Simulation summary

When an In atom (bonded to 4 O; to 5 O without the defect; 2.25 Å from the defect) at an O vacancy with one H 2.7 Å away (charge -1; as H on metal; the missing O was bonded to 4 In; the metals nearest to the vacant site are In at 1.9 Å, In at 2.3 Å, In at 2.6 Å, In at 2.7 Å and In at 2.8 Å) in amorphous In-Ga-Zn-O (In:Ga:Zn = 3:1:1) is calculated with LAK on r²SCAN geometries (remark: such values missed their lab check, which had only other elements; a learned potential made the glass; it may ionize in a larger cell; metals trap two of the electrons, and in HSE06 such forms are almost never as stable as charge +1), the ¹¹⁵In quadrupolar coupling constant C_Q is -351 MHz.

When an F atom (in ClF; bonded to Cl) of reacted ClF3 (split into ClF2 (on In and O) and F (on In)) on C-type (bixbyite) In2O3(111) without adsorbates (at a coverage of 0.56/nm²) is calculated with PBEsol ΔSCF on r²SCAN+rVV10 geometries (remark: its lab check passed, but had no case like this; other products may be lower; less sure, as electrons probably drifted into a level that the hole pulls down), the F 1s binding energy (referenced to the vacuum level of the adsorbate-free surface, calibrated to one measured line) is 690.49 eV.

When the recoil ejection of F from the surface of initially clean asymmetric-dimer Ge(100)-p(2×2) with HF added to a coverage of 0.8 × 10¹⁴ cm⁻² (single trajectory, topmost F bonded to 1 surface Ge atom and given 5.239 eV of kinetic energy along the outward normal, 1.28 nm² supercell, T = 0 K) is calculated with r²SCAN molecular dynamics, the kinetic energy of the fluorine atom's motion normal to the surface at 7.73 fs into the trajectory is 3.98 eV, the kinetic energy of the fluorine atom's motion normal to the surface at 16.61 fs into the trajectory is 2.60 eV, the kinetic energy of the fluorine atom's motion normal to the surface at 27.11 fs into the trajectory is 1.69 eV, the kinetic energy of the fluorine atom's motion normal to the surface at 40.61 fs into the trajectory is 1.24 eV and the kinetic energy of the fluorine atom's motion normal to the surface at 55.61 fs into the trajectory is 1.00 eV.

When the reaction of Sn(CH3)(NH2)3 with NH3 to form Sn(NH2)4 and CH4 in the gas phase is calculated with PBE0-D3(BJ)//ωB97X-D3(BJ) (remark: the same calculation in ωB97M-V missed its lab check on activation energies), the singlet TS enthalpy relative to isolated reactants (T = 298 K) is 139.6 kJ/mol.

We ran PBEsol on r²SCAN geometries on a substitutional beryllium impurity at the titanium site (BeTi) in cubic titanium(IV) carbide (TiC) (No. 225) (element-rich limits at μi = μi(pure element) or where a vacancy formation energy reaches zero, other compounds neglected) (remark: not checked against measurements) and found that its Be impurity formation energy in the Ti-rich limit, referenced to bulk Be is 3.88 eV and its Be impurity formation energy in the C-rich limit, referenced to bulk Be is 3.21 eV.

We ran PBEsol on the band of the antisymmetric Si-N stretch of NH bonded to two Si (one mode per cell) at the reacting site after the step N-H* + SiHCl3 → N-SiHCl2* + HCl on (0001)-oriented β-Si3N4 with 6.0 NH2 and 6.0 NH surface species per nm² (1.5 nm² surface cell) (remark: not checked against measurements; the product may have lower forms) and found that its IR intensity per cell with the field normal to the surface is 77 km/mol.

We ran r2SCAN on the carbon–hydrogen complex (C_Si–H_i) in zinc-blende SiGe (No. 216) (chemically ordered alloy, total spin moment of 1 μ_B in the 0 charge state and 0 μ_B in the -1 charge state, with the -1 state in a metastable geometry) (remark: the same atoms are lower as another defect; such energies were too low in their lab check) and found that its Franck-Condon photoionization energy for electron release from charge -1 is 0.28 eV and its vertical emission energy for radiative hole capture at charge state -1 is 0.49 eV.

We ran PBEsol on substitutional Pd on the Pt site at the 1/2⟨110⟩ 60° dislocation in cubic platinum (Pt) (No. 225) (Burgers vector b = 1/2⟨110⟩, ξ = ⟨110⟩, glide on (111), linear defect density of 1 per 8.3 Å) and found that its nearest-neighbor distance of Pd in the bulk is 2.76 Å and its Löwdin charge of Pd in the bulk is 0.17 e.